DFT results

Bi$_3$Pd$_8$Sr$_4$Sb in Fmm2, No. 42 / PET-OMat-S (machine-learned potential) / transverse speed of sound in a polycrystal 1.391 km/s / elastic Debye temperature 158.5 K